First-principles data

Calculations on the loss of one H atom from adsorbed SiH(CH₃)₃ to the Mo(110) surface, leaving Si(CH₃)₃* and H*, at a (CH₃)₃CN precoverage of 2.9 per nm² (simulation cell of 1.75 nm² in the surface plane) with harmonic transition-state theory on RPBE//rev-vdW-DF2 (remark: any barrier to entering the layer is left out; the saddle is mainly another motion than the bond's breaking; may be too fast, as any rise to the separated fragments isn't counted) yield a log10 of the unblocked reaction probability per gas-surface encounter at 300 °C (no blocking by the layer) of -25.4.